Simulation summary

When NaBiO2 [C2/c] (treated as non-magnetic) is calculated with PBE, the density is 6.79 g/cm3 and the cohesive energy of the solid is 3.82 eV atom⁻¹.

We ran r2SCAN on BaCd2Sb2 [P-3m1] and found that its density is 6.14 g/cm3, its formation energy ΔE_cp relative to the most competing phases is -64 meV atom⁻¹ and its cohesive energy of the solid is 2.55 eV atom⁻¹.